Computed values

With SCAN, we obtain for Sr4NiPtCu2P4 (Imm2) (remark: doubtful: it includes the strain energy of another functional's geometry) an energy of mixing from Sr2NiCuP2 and Sr2PtCuP2 in the P-6m2 structure of -4.775 meV/atom.